Task: estimate the LAK result for Ca2SiTe4 [I-42m].
Answer: heat of formation -0.87 eV atom⁻¹

Q: What does MACE-MPA-0 (machine-learned potential) give for Li3Au [Fm-3m]?
A: The heat of formation is -0.40 eV atom⁻¹.

Task: estimate the DFT (r2SCAN) result for CaAs2 [Cmcm].
Answer: heat of formation -0.81 eV atom⁻¹

Task: estimate the DFT (r2SCAN) result for HfNb3N4 [I4/mmm].
Answer: heat of formation -1.31 eV atom⁻¹

Task: estimate the DFT (LDA) result for MgCdZnTe3 [R3m].
Answer: heat of formation -0.43 eV atom⁻¹

Q: What does DFT (r2SCAN) give for Rb2FeBr4 [I4/mmm] (remark: not the ground state)?
A: The heat of formation is -1.56 eV atom⁻¹.

Task: estimate the hybrid DFT (HSE06) result for LuTaS4 [P2/c].
Answer: heat of formation -1.46 eV atom⁻¹

Q: What does MS1 give for Ca5Mg [P-6m2]?
A: The heat of formation is 0.04 eV atom⁻¹.

Q: What does TM give for Sc2InAlN4 [Cmmm]?
A: The heat of formation is -1.20 eV atom⁻¹.

Q: What does DFT-PBEsol give for lithium thioindate (LiInS2) [I4/mcm]?
A: The heat of formation is -0.79 eV atom⁻¹.

Task: estimate the DFT-PBEsol result for Ge3Pb2C3 [Fmm2].
Answer: heat of formation 0.96 eV atom⁻¹

Task: estimate the DFT (r2SCAN) result for Rb2TeO2F4 [I4/m].
Answer: heat of formation -2.24 eV atom⁻¹